According to PBEsol, MgTl2ZnF6 (P4/mmm) has a modulus of rigidity (Hill average) of 34.73 GPa, a Hill-averaged Young's modulus of 91.03 GPa, a single-crystal elastic constant C11 of 128.4 GPa and a single-crystal elastic constant C12 of 53.04 GPa.

According to PET-OMat-S (machine-learned potential), VMoSi (P-62m) has a modulus of rigidity (Hill average) of 103.1 GPa, a Hill-averaged Young's modulus of 265.8 GPa, a single-crystal elastic constant C11 of 340.1 GPa, a single-crystal elastic constant C12 of 158.7 GPa, a single-crystal elastic constant C13 of 147.5 GPa and a single-crystal elastic constant C33 of 303.5 GPa.

At the PET-MAD-S 1.6 (machine-learned potential) level, Si5CGe4 (Cm) shows a modulus of rigidity (Hill average) of 61.15 GPa, a Hill-averaged Young's modulus of 150.2 GPa, a Poisson's ratio (Hill) of 0.228, an empirically estimated Vickers hardness of 9.234 GPa, a polycrystalline longitudinal sound velocity of 6.662 km s⁻¹ and a transverse sound velocity v_t of the polycrystalline aggregate of 3.955 km s⁻¹.

At the SevenNet-0 (machine-learned potential) level, Sc4Pd4SnPb (P4/m) shows a modulus of rigidity (Hill average) of 22.06 GPa, a Hill-averaged Young's modulus of 61.65 GPa, a maximum zone-centre phonon frequency ω_max of the modelled cell of 205.0 cm⁻¹, a ΔH_mix relative to Sc2Pd2Sn (P4/mbm) and Sc2Pd2Pb (P4/mbm) of -0.934 meV per atom, a Poisson's ratio (Hill) of 0.398 and a polycrystalline longitudinal sound velocity of 4.071 km s⁻¹.

At the SevenNet-l3i5+D3(BJ) (machine-learned potential) level, Ti2CoIrAs2 (P-4m2) shows a modulus of rigidity (Hill average) of 43.73 GPa, a Hill-averaged Young's modulus of 118.8 GPa, a ΔH_mix relative to TiIrAs (F-43m) and TiCoAs (F-43m) of 0.303 meV per atom, a Poisson's ratio (Hill) of 0.359, a polycrystalline longitudinal sound velocity of 4.801 km s⁻¹ and a transverse sound velocity v_t of the polycrystalline aggregate of 2.252 km s⁻¹.

At the PBEsol level, Ga3BP4 (Amm2) shows a modulus of rigidity (Hill average) of 43.33 GPa, a Hill-averaged Young's modulus of 111.6 GPa, a maximum zone-centre phonon frequency ω_max of the modelled cell of 627.2 cm⁻¹, a ΔH_mix relative to GaP (P42/mnm) and BP (P42/mnm) of 146.1 meV per atom, a Poisson's ratio (Hill) of 0.288 and an empirically estimated Vickers hardness of 6.542 GPa.

According to r2SCAN, Cs4Cu3AgO4 (Fmm2) has a modulus of rigidity (Hill average) of 9.56 GPa, a Hill-averaged Young's modulus of 25.60 GPa, a ΔH_mix relative to CsAgO (I4/mmm) and CsCuO (I4/mmm) of -0.399 meV per atom, a Poisson's ratio (Hill) of 0.339, a polycrystalline longitudinal sound velocity of 2.823 km s⁻¹ and a transverse sound velocity v_t of the polycrystalline aggregate of 1.393 km s⁻¹.

At the PET-OMAD-S (machine-learned potential) level, Sc2In3N5 (R3m) shows a modulus of rigidity (Hill average) of 46.59 GPa, a Hill-averaged Young's modulus of 125.4 GPa, a single-crystal elastic constant C11 of 215.8 GPa, a single-crystal elastic constant C12 of 104.6 GPa, a single-crystal elastic constant C13 of 88.30 GPa and a single-crystal elastic constant C33 of 225.7 GPa.

At the MACE-MPA-0+D3(BJ) (machine-learned potential) level, Mg3Sc2SiO8 (Cm) shows a modulus of rigidity (Hill average) of 71.93 GPa, a Hill-averaged Young's modulus of 187.5 GPa, a Poisson's ratio (Hill) of 0.303, a polycrystalline longitudinal sound velocity of 8.603 km s⁻¹, a transverse sound velocity v_t of the polycrystalline aggregate of 4.570 km s⁻¹ and a θ_D from the mean sound velocity of 684.0 K.

According to MACE-MPA-0 (machine-learned potential), MnFePt2Ni7 (Cm) has a modulus of rigidity (Hill average) of 87.50 GPa, a Hill-averaged Young's modulus of 228.8 GPa, a maximum zone-centre phonon frequency ω_max of the modelled cell of 255.8 cm⁻¹, a ΔH_mix relative to Mn2Pt2Ni7 (C2/m) and Fe2Pt2Ni7 (C2/m) of 0.473 meV per atom, a Poisson's ratio (Hill) of 0.307 and a polycrystalline longitudinal sound velocity of 5.266 km s⁻¹.

According to PBEsol, GdCuO3 (Pnma) has a modulus of rigidity (Hill average) of 55.96 GPa, a Hill-averaged Young's modulus of 146.6 GPa, a maximum local spin moment of 6.868 Bohr magnetons, a Poisson's ratio (Hill) of 0.310, a polycrystalline longitudinal sound velocity of 5.092 km s⁻¹ and a transverse sound velocity v_t of the polycrystalline aggregate of 2.673 km s⁻¹.

At the PET-MAD-S 1.6 (machine-learned potential) level, Nb2Mo7W5 (Pm) shows a modulus of rigidity (Hill average) of 93.78 GPa, a Hill-averaged Young's modulus of 242.4 GPa, a maximum zone-centre phonon frequency ω_max of the modelled cell of 226.6 cm⁻¹, a ΔH_mix relative to NbMo6 (R-3m) and NbW6 (R-3m) of 3.889 meV per atom, a Poisson's ratio (Hill) of 0.292 and a polycrystalline longitudinal sound velocity of 4.944 km s⁻¹.

At the rigid-ion Morse (force field) level, Ca2SiGeO6 (Fm-3m) shows a modulus of rigidity (Hill average) of 114.9 GPa, a Hill-averaged Young's modulus of 294.5 GPa, a maximum zone-centre phonon frequency ω_max of the modelled cell of 999.9 cm⁻¹, a Poisson's ratio (Hill) of 0.281, a polycrystalline longitudinal sound velocity of 9.099 km s⁻¹ and a transverse sound velocity v_t of the polycrystalline aggregate of 5.020 km s⁻¹.

According to PET-OMat-S (machine-learned potential), TaPt (Pmma) has a modulus of rigidity (Hill average) of 112.2 GPa, a Hill-averaged Young's modulus of 290.2 GPa, a Poisson's ratio (Hill) of 0.293, a polycrystalline longitudinal sound velocity of 4.492 km s⁻¹, a transverse sound velocity v_t of the polycrystalline aggregate of 2.431 km s⁻¹ and a θ_D from the mean sound velocity of 317.7 K.

At the MACE-MPA-0 (machine-learned potential) level, HfFeGe (P4/nmm) shows a modulus of rigidity (Hill average) of 57.75 GPa, a Hill-averaged Young's modulus of 151.4 GPa, a single-crystal elastic constant C11 of 186.4 GPa, a single-crystal elastic constant C12 of 67.48 GPa, a single-crystal elastic constant C13 of 123.5 GPa and a single-crystal elastic constant C33 of 253.0 GPa.

At the MEAM (force field) level, Ti5Ni7 (P-3m1) shows a modulus of rigidity (Hill average) of 54.25 GPa, a Hill-averaged Young's modulus of 145.8 GPa, a single-crystal elastic constant C11 of 255.2 GPa, a single-crystal elastic constant C12 of 118.5 GPa, a single-crystal elastic constant C13 of 104.0 GPa and a single-crystal elastic constant C33 of 238.1 GPa.

At the PET-OMat-S (machine-learned potential) level, ScHfN2 (R-3m) shows a modulus of rigidity (Hill average) of 159.4 GPa, a Hill-averaged Young's modulus of 386.1 GPa, a single-crystal elastic constant C11 of 436.5 GPa, a single-crystal elastic constant C12 of 113.9 GPa, a single-crystal elastic constant C13 of 121.6 GPa and a single-crystal elastic constant C33 of 415.6 GPa.

According to MACE-MPA-0 (machine-learned potential), Sc2RuSn (P4/mmm) has a modulus of rigidity (Hill average) of 36.98 GPa, a Hill-averaged Young's modulus of 95.63 GPa, a single-crystal elastic constant C11 of 169.1 GPa, a single-crystal elastic constant C12 of 34.46 GPa, a single-crystal elastic constant C13 of 62.15 GPa and a single-crystal elastic constant C33 of 76.65 GPa.

According to PET-MAD-S 1.6 (machine-learned potential), Ga6As5N (P31m) has a modulus of rigidity (Hill average) of 47.02 GPa, a Hill-averaged Young's modulus of 116.9 GPa, a maximum zone-centre phonon frequency ω_max of the modelled cell of 513.0 cm⁻¹, a ΔH_mix relative to GaN (P63mc) and GaAs (P63mc) of 101.7 meV per atom, a Poisson's ratio (Hill) of 0.243 and an empirically estimated Vickers hardness of 7.101 GPa.

At the PET-OMat-S (machine-learned potential) level, Zn3Se2Te (P6_3mc) shows a modulus of rigidity (Hill average) of 23.43 GPa, a Hill-averaged Young's modulus of 60.83 GPa, a single-crystal elastic constant C11 of 84.16 GPa, a single-crystal elastic constant C12 of 38.96 GPa, a single-crystal elastic constant C13 of 26.70 GPa and a single-crystal elastic constant C33 of 98.92 GPa.

At the PET-OMat-S (machine-learned potential) level, HfNi2Cu (I4/mmm) shows a modulus of rigidity (Hill average) of 64.59 GPa, a Hill-averaged Young's modulus of 171.3 GPa, a single-crystal elastic constant C11 of 213.6 GPa, a single-crystal elastic constant C12 of 138.0 GPa, a single-crystal elastic constant C13 of 138.2 GPa and a single-crystal elastic constant C33 of 221.2 GPa.

According to PET-OMAD-S (machine-learned potential), LaRh4Ge2 (P4_2/mnm) has a modulus of rigidity (Hill average) of 61.23 GPa, a Hill-averaged Young's modulus of 163.4 GPa, a single-crystal elastic constant C11 of 216.3 GPa, a single-crystal elastic constant C12 of 148.0 GPa, a single-crystal elastic constant C13 of 124.5 GPa and a single-crystal elastic constant C33 of 256.4 GPa.

According to PET-OMat-S (machine-learned potential), CoNi5PdSb (I2_12_12_1) has a modulus of rigidity (Hill average) of 57.34 GPa, a Hill-averaged Young's modulus of 154.7 GPa, a maximum zone-centre phonon frequency ω_max of the modelled cell of 256.8 cm⁻¹, a ΔH_mix relative to CoNi6Sb (P4/mmm) and CoPd6Sb (P4/mmm) of 21.09 meV per atom, a Poisson's ratio (Hill) of 0.349 and a polycrystalline longitudinal sound velocity of 5.069 km s⁻¹.

At the PET-MAD-S 1.6 (machine-learned potential) level, HfZr2TiN4 (C2/m) shows a modulus of rigidity (Hill average) of 134.2 GPa, a Hill-averaged Young's modulus of 333.6 GPa, a Poisson's ratio (Hill) of 0.243, a polycrystalline longitudinal sound velocity of 6.840 km s⁻¹, a transverse sound velocity v_t of the polycrystalline aggregate of 3.984 km s⁻¹ and a θ_D from the mean sound velocity of 584.4 K.